bare Ru(0001) slab, surface Ru atom (bonded to H and 9 Ru; level with the adsorbate-free surface's top heavy atom) beside intact adsorbed SiH2(NEt2)2, adsorbed at a surface density of 0.63 × 10¹⁴ per cm²; r²SCAN+rVV10 (remark: at best metastable, as a reacted form is lower); length of the Ru–H bond: 1.97 Å; shortest Ru–Ru bond length: 2.58 Å; largest bonded Ru–Ru distance: 2.73 Å